Calculated properties

compound  symmetry  case  theory  remark  result
aqueous Ge-H hydrolysis of the SiGe model cluster Ge(SiH3)2F-H by H2O  -  associative pathway in pure water, 3 extra explicit H2O  r2SCAN-D4/SMD//B3LYP-D4  this method missed its lab check; ωB97M-V's barriers for Ge and SiGe are far above those from measured etch rates  Gibbs energy of activation at 25 °C taken as the largest increase from the reactants or any preceding minimum 108.9 kJ mol⁻¹; log10 of the Eyring rate constant per bond (s⁻¹) in pure water at 25 °C -6.3
YCo2Si2  I4/mmm  r2SCAN structure  DFT-PBEsol  -  average Fermi velocity 4.37 ×10⁵ m/s
Si dangling bond back-bonded to two N and one O near the Si2N2O/Si(001) interface  -  3.4 Å into the amorphous Si2N2O from interface 2, total charge +1, reaction: Si-H + H on an anion → bare Si + H2  r2SCAN + harmonic transition-state theory  one path at one site in one model; the bonds that change differ from those named; only H's modes are counted, with one too many at the saddle; no tunnelling; not checked against measurements  H/D KIE for the reverse step at 125 °C 1.3; H/D KIE for the reverse step at 400 °C 1.3
fcc Rh Σ9 (221)[1-10] symmetrical tilt grain boundary containing Si  -  substituted for Rh, areal solute concentration 2.31 atoms/nm²  PBEsol + Landauer transport  the same calculation in r2SCAN missed its lab check on pure metals' clean boundaries; may not be converged  change in specific resistance relative to the clean grain boundary 0.072 fΩ m²; area-normalized resistance 0.479 fΩ m²; mean probability of electron backscattering at the interface 51.8 %; Landauer conductance per unit cross-sectional area 1.082 ×10¹⁵ S/m²
aqueous [FeF5(H2O)]²⁻ ion  -  octahedral, S = 5/2  B3LYP-D4/C-PCM with 12 explicit outer waters  -  average iron–fluorine bond length 1.955 Å; mean iron–oxygen distance for inner-sphere water ligands 2.120 Å; total number of HBs donated to the outer solvating waters 2; count of accepted hydrogen bonds from outer-sphere water 9
the gas-phase dissociation TeMe(NCO)⁺ → Te(NCO)⁺ + CH3  -  -  ωB97M-V//ωB97X-D3(BJ)  not checked against measurements  dissociation energy D_0 2.78 eV
SiO2 on Si0.75Ge0.25(001) strained to Si  -  Si dangling bond (backed by two Si and one Ge, a model of the Pb1 centre) near the interface, 1.0 Å into the Si0.75Ge0.25 from interface 1, total charge +1, reaction: Si-H + H on an anion → bare Si + H2  hybrid DFT (HSE06)  one path at one site in one model; the H2 is bound to the site; the reactants have a lower arrangement; this method missed its lab check  E_a,fwd 0.31 eV; reaction energy ΔE_r (E_FS − E_IS) 0.19 eV
H2 coadsorbed with acac on Ru(0001) (acac preadsorbed at 2.5 nm⁻²)  -  1.59 nm² cell, acac: acetylacetonate  r2SCAN+rVV10//rev-vdW-DF2  the same calculation in rev-vdW-DF2 missed its lab check on clean surfaces  adsorption energy, with more negative values meaning stronger binding -0.57 eV